DFT results

crystal; space group; case; theory; remark; result
wurtzite GaN; P63mc; interstitial Ni, in its lowest form at each charge; HSE06; not checked against measurements; "relaxation volume (charge 0) 12.9 Å³; slope of the formation energy with tensile biaxial strain in the (001) plane (charge 0) -255 meV/%; slope of the formation energy with tensile strain under uniaxial stress along [100] (charge 0, minimum over orientations) -99 meV/%; slope of the formation energy with tensile strain under uniaxial stress along [100] (charge 0, maximum over orientations) -62 meV/%"
MgO; -; O vacancy adjacent to Cl incorporated on the O sublattice, most stable configuration on the diffusion path; HSE06; "a rival form or path lies close; not checked against measurements"; "relaxation volume (charge +3, Fermi level at the valence band top) 23.1 Å³; relaxation volume (charge +3, Fermi level at the conduction band bottom) 54.1 Å³"
Si; -; substitutional Ir, charge-state-specific ground-state geometry; r2SCAN; the spin is unsure; "relaxation volume (charge -1, Fermi level at the valence band top) -3.8 Å³; relaxation volume (charge -1, Fermi level at the conduction band bottom) -1.0 Å³; slope of the formation energy with tensile biaxial strain in the (001) plane (charge -1, Fermi level at the valence band top, minimum over orientations) -48 meV/%; slope of the formation energy with tensile biaxial strain in the (001) plane (charge -1, Fermi level at the valence band top, maximum over orientations) 68 meV/%; slope of the formation energy with tensile strain under uniaxial stress along [110] (charge -1, Fermi level at the valence band top, minimum over orientations) -104 meV/%; slope of the formation energy with tensile strain under uniaxial stress along [110] (charge -1, Fermi level at the valence band top, maximum over orientations) 59 meV/%"
3C-SiC; F-43m, No. 216; P at an interstitial site, most stable configuration on the diffusion path; PBEsol; "a rival form or path lies close; not checked against measurements"; "relaxation volume (charge +1, Fermi level at the valence band top) 24.1 Å³; relaxation volume (charge +1, Fermi level at the conduction band bottom) 23.5 Å³"
m-HfO2; -; N incorporated on the O sublattice adjacent to C incorporated on the O sublattice, charge-state-specific ground-state geometry; DD-r²SCAN; not checked against measurements; "relaxation volume (charge +2, Fermi level at the valence band top) 1.2 Å³; relaxation volume (charge +2, Fermi level at the conduction band bottom) 3.7 Å³"
AlN; -; Ru incorporated on the Al sublattice, charge-state-specific ground-state geometry; HSE06; not checked against measurements; "relaxation volume (charge +1, Fermi level at the valence band top) 3.4 Å³; relaxation volume (charge +1, Fermi level at the conduction band bottom) 10.4 Å³; slope of the formation energy with tensile biaxial strain in the (001) plane (charge +1, Fermi level at the valence band top) -14 meV/%; slope of the formation energy with tensile strain under uniaxial stress along [100] (charge +1, Fermi level at the valence band top) -5 meV/%"
rock salt ZrN; -; B incorporated on the N sublattice; RPBE; not checked against measurements; "relaxation volume 4.8 Å³; slope of the formation energy with tensile biaxial strain in the (001) plane -112 meV/%; slope of the formation energy with tensile strain under uniaxial stress along [100] -46 meV/%"
cubic diamond (C); -; substitutional Ag, charge-state-specific ground-state geometry; HSE06; the spin is unsure; "relaxation volume (charge -1, Fermi level at the valence band top) 14.2 Å³; relaxation volume (charge -1, Fermi level at the conduction band bottom) 13.3 Å³; slope of the formation energy with tensile biaxial strain in the (001) plane (charge -1, Fermi level at the valence band top) -732 meV/%; slope of the formation energy with tensile strain under uniaxial stress along [110] (charge -1, Fermi level at the valence band top, minimum over orientations) -409 meV/%; slope of the formation energy with tensile strain under uniaxial stress along [110] (charge -1, Fermi level at the valence band top, maximum over orientations) -316 meV/%"
fcc Co; -; substitutional In; PBEsol; the same calculation in RPBE missed its lab check; "relaxation volume 8.2 Å³; slope of the formation energy with tensile biaxial strain in the (111) plane -179 meV/%; slope of the formation energy with tensile strain under uniaxial stress along [100] -33 meV/%"
cubic Y2O3; Ia-3, No. 206; O interstitial adjacent to an O interstitial, charge-state-specific ground-state geometry; r2SCAN; not checked against measurements; "relaxation volume (charge +1, Fermi level at the valence band top) 16.7 Å³; relaxation volume (charge +1, Fermi level at the conduction band bottom) 21.1 Å³"
monoclinic InGaZnO4; P2/m, No. 10; O interstitial adjacent to Al incorporated on the Ga sublattice, cations ordered, energetically most favourable configuration at each charge; r2SCAN; not checked against measurements; "relaxation volume (charge 0) 6.5 Å³; slope of the formation energy with tensile biaxial strain in the (001) plane (charge 0) -6 meV/%; slope of the formation energy with tensile strain under uniaxial stress along [100] (charge 0) -26 meV/%"
alpha-quartz GeO2; P3121, No. 152; H at an interstitial site adjacent to H at an interstitial site, charge-state-specific ground-state geometry; HSE06; not checked against measurements; "relaxation volume (charge 0) 15.4 Å³; slope of the formation energy with tensile biaxial strain in the (001) plane (charge 0) -62 meV/%; slope of the formation energy with tensile strain under uniaxial stress along [100] (charge 0, minimum over orientations) -26 meV/%; slope of the formation energy with tensile strain under uniaxial stress along [100] (charge 0, maximum over orientations) -17 meV/%"
Ta; Im-3m; vanadium (V, which isn't a vacancy) on Ta's site; RPBE; the same calculation in PBEsol missed its lab check; "relaxation volume -4.3 Å³; slope of the formation energy with tensile biaxial strain in the (110) plane 49 meV/%; slope of the formation energy with tensile strain under uniaxial stress along [100] 12 meV/%"
alpha-quartz SiO2; P3221; interstitial Pd, in the lowest form on its migration path; HSE06; "a rival form or path lies close; not checked against measurements"; relaxation volume (charge 0) 17.4 Å³
cubic Au; Fm-3m, No. 225; Cd_Au at the (111) CTB; r²SCAN (VASP); -; relaxation volume (far from the fault) 2.1 Å³
anatase TiO2; -; N incorporated on the O sublattice adjacent to N incorporated on the O sublattice, charge-state-specific ground-state geometry; DD-r²SCAN; not checked against measurements; "relaxation volume (charge +4, Fermi level at the valence band top) 17.4 Å³; relaxation volume (charge +4, Fermi level at the conduction band bottom) 16.5 Å³; slope of the formation energy with tensile biaxial strain in the (001) plane (charge +4, Fermi level at the valence band top) -180 meV/%; slope of the formation energy with tensile strain under uniaxial stress along [100] (charge +4, Fermi level at the valence band top) -72 meV/%"
β-Ga2O3; -; O vacancy adjacent to N incorporated on the O sublattice, charge-state-specific ground-state geometry; DD-r²SCAN; not checked against measurements; "relaxation volume (charge +2, Fermi level at the valence band top) 6.7 Å³; relaxation volume (charge +2, Fermi level at the conduction band bottom) 21.1 Å³"
alpha-Al2O3; -; P incorporated on the O sublattice, charge-state-specific ground-state geometry; HSE06; not checked against measurements; "relaxation volume (charge -1, Fermi level at the valence band top) 19.4 Å³; relaxation volume (charge -1, Fermi level at the conduction band bottom) 11.2 Å³; slope of the formation energy with tensile biaxial strain in the (001) plane (charge -1, Fermi level at the valence band top) -595 meV/%; slope of the formation energy with tensile strain under uniaxial stress along [100] (charge -1, Fermi level at the valence band top, minimum over orientations) -218 meV/%; slope of the formation energy with tensile strain under uniaxial stress along [100] (charge -1, Fermi level at the valence band top, maximum over orientations) -189 meV/%"
bixbyite In2O3; Ia-3, No. 206; S incorporated on the O sublattice, charge-state-specific ground-state geometry; HSE06; not checked against measurements; "relaxation volume (charge +2, Fermi level at the valence band top) 15.4 Å³; relaxation volume (charge +2, Fermi level at the conduction band bottom) 27.3 Å³; slope of the formation energy with tensile biaxial strain in the (001) plane (charge +2, Fermi level at the valence band top, minimum over orientations) -250 meV/%; slope of the formation energy with tensile biaxial strain in the (001) plane (charge +2, Fermi level at the valence band top, maximum over orientations) -25 meV/%; slope of the formation energy with tensile strain under uniaxial stress along [110] (charge +2, Fermi level at the valence band top, minimum over orientations) -109 meV/%; slope of the formation energy with tensile strain under uniaxial stress along [110] (charge +2, Fermi level at the valence band top, maximum over orientations) 20 meV/%"